First-principles data

vanadium monoselenide (space group P6$_3$/mmc, hexagonal), biaxially strained by -0.8% in the (0001) plane
functional: MACE-MPA-0 (machine-learned potential)
remark: not the ground state
strain energy: 0.614 meV per atom
average in-plane stress (tensile positive): -0.685 GPa

AuCuF$_6$ (space group R-3, rhombohedral), +1.5% shear deformation between [0001] and [11-20]
functional: DFT-PBEsol
strain energy: 0.246 meV per atom
shearing stress: 0.374 GPa